Crystal & Symmetry & Case & Method & Remark & Substitutional energy [eV] \\
\hline
NbMoCN & P3m1 & O substituting for C, 1 in 9 & PBEsol & - & -2.99 \\
ordered Mg0.5Zn0.5Se & P3m1, trigonal & As_Se defect (next to 1 Mg and 3 Zn), biaxial ε∥ = -0.8% on (0001), doping level 1/18 & r2SCAN & doubtful: it includes the strain energy of another functional's geometry & 2.54 \\
MgSiTe3 & R3m & Bi substituting for Si, 1 in 7 & r2SCAN & doubtful: it includes the strain energy of another functional's geometry & -0.15 \\
Hf2Zr3NbN6 & P3m1 & W substituting for Nb, 1 in 4 & PBEsol & - & 2.34 \\
SSeW & P-3m1, trigonal & Cl_S defect, 1 in every 8 substituted & PBE+D3(BJ) & - & 1.52 \\
PdSnTh & F-43m, cubic & Zr_Th defect, 1 in every 8 substituted & r2SCAN+rVV10 & doubtful: it includes the strain energy of another functional's geometry & 0.61 \\
RuNi & R-3m & Al substituting for Ni, 1 in 16 & LDA & doubtful: it includes the strain energy of another functional's geometry & -1.56 \\
CGa2S & R3m, rhombohedral & As_S defect, 1 in every 7 substituted & PET-OMAD-S+D3(BJ) (machine-learned potential) & - & 1.65 \\
CuPt-ordered InP0.5As0.5 & - & Pb_In defect (next to 3 As and 1 P), 1 in every 14 substituted & PET-OMat-S (machine-learned potential) & - & 1.00 \\
GeHfMg2O6 & R3, rhombohedral & Ga_Hf defect, 1 in every 4 substituted & optB86b-vdW & doubtful: it includes the strain energy of another functional's geometry & 6.92 \\
Ga4SSe2Te & P3m1, trigonal & Br_S defect, 1 in every 4 substituted & PBE+D3(BJ) & - & 0.89 \\
GeSi5 & P2/m, monoclinic & N_Ge defect, 1 in every 4 substituted & PBEsol & - & 0.77 \\
Al2NbRu4Ti & P4/mmm, tetragonal & Si_Al defect (site 1 of 2), 1 in every 8 substituted & r2SCAN & - & -0.42 \\
antiperovskite Ca3OSn & - & H_O defect, 1 in every 7 substituted & PBE+D3(BJ) & doubtful: it includes the strain energy of another functional's geometry & 6.13 \\
Ba2NbO6Ti & Cmmm, orthorhombic & F_O defect (next to 2 Ti), 1 in every 18 substituted & SevenNet-0 (machine-learned potential) & - & -0.39 \\
GaIn3S2Se2 & P3m1, trigonal & Al_Ga defect, biaxial ε∥ = -3% on (0001), doping level 1/4 & PBEsol+D3(BJ) & doubtful: it includes the strain energy of another functional's geometry & -0.22 \\